compound, symmetry, system, method, result
kappa-Fe3AlC, Pm-3m, -, DFT-r2SCAN, density of states within about 0.2 eV of the Fermi level 0.718 states/eV per atom; spin polarisation near the Fermi level -45.64 %; largest spin moment on one atom 2.036 μB
Pb2ZrTiO6, P4mm, ε_biax = -1.2% in the (001) plane, DFT-PBE, theoretical smallest direct gap 2.185 eV
ScAl2N3, P63mc, using the GaAl2N3 cell parameters, DFT-PBE, mean electron mass 0.89 m_e
Ge5Si, P-3m1, -1% biaxial strain in the (0001) plane, DFT-PBEsol, volume 22 Å³/atom